Calculated properties

At the WC level, Mg6Te5Se (C2/m) (-3.6% uniaxial strain along [010]) shows a calculated band gap of 0.29 eV. At the GGA-PBEsol level, ZrNiSi3 (Cmmm) (at 12 GPa) shows a calculated band gap of 0.00 eV. According to HSE06, CdTe (P6422) has a calculated band gap of 0.87 eV. Measurements on CdTe (F-43m) find a band gap of 1.5 eV (bulk). According to OFR2, Pd3Al (P6_3/mmc) has a calculated band gap of 0.00 eV. At the ωB97X level, Sn3Br4I2 (P-3m1) (+2% biaxial strain in the (0001) plane, other dimensions held) shows a calculated band gap of 6.62 eV. At the LDA level, CaInI3 (R3m) shows a calculated band gap of 3.08 eV. At the HSE06 level, Na2AgTlF6 (R3) (at 7.5 GPa) shows a calculated band gap of 2.77 eV. According to r²SCAN, HfTa2Rh3Zn6 (Cmm2) has a calculated band gap of 0.00 eV. According to HSE06, LuGa2Al4P7 (Imm2) (at 0.5 GPa) has a calculated band gap of 1.75 eV. According to GGA-PBEsol, LaNiBi (P6_3/mmc) has a calculated band gap of 0.00 eV. According to HISS+SOC, GaBNP (Cmm2) has a calculated band gap of 1.47 eV. At the r2SCAN50 level, In4AlP3Sb2 (Imm2) shows a calculated band gap of 2.94 eV. At the GW (G0W0@HSE06) level, Ca2Ga2O5 (Ima2) (+2% biaxial strain in the (001) plane, other dimensions held) shows a calculated band gap of 4.41 eV. At the vdW-DF-cx level, CdMgZn3O5 (P1) shows a calculated band gap of 0.93 eV. At the HSE06 level, Zr2TiCo3Cu6 (Fmmm) (-0.8% biaxial strain in the (001) plane) shows a calculated band gap of 0.00 eV. According to GGA-PBEsol, Ga2AlPAs2 (Imm2) has a calculated band gap of 1.11 eV. According to r2SCAN+rVV10, TiSnPtS6 (P3m1) (on the lattice of NbSnPtS6) has a calculated band gap of 0.50 eV. At the HSE12 level, C5FeS5 (C2/c) (at 6 GPa) shows a calculated band gap of 2.25 eV. According to HSE06, Cd3MgS2Te2 (Pmm2) (-1.6% biaxial strain in the (100) plane) has a calculated band gap of 1.63 eV. According to LDA, Zr2AgNi3In2 (P-4m2) (-1.5% uniaxial strain along [001]) has a calculated band gap of 0.00 eV. At the HSE06+D3(BJ) level, C12H4I4O2S4 (P-1) (at 1.5 GPa) shows a calculated band gap of 0.00 eV. At the HSE06 level, orthorhombic perovskite ScVO3 (-0.5% uniaxial strain along [010]) shows a calculated band gap of 2.44 eV. At the LDA level, Pt5RuZn4 (P4/mmm) shows a calculated band gap of 0.00 eV. According to r²SCAN, La4N2O3 (C2/m) (+0.8% biaxial strain in the (001) plane) has a calculated band gap of 1.95 eV.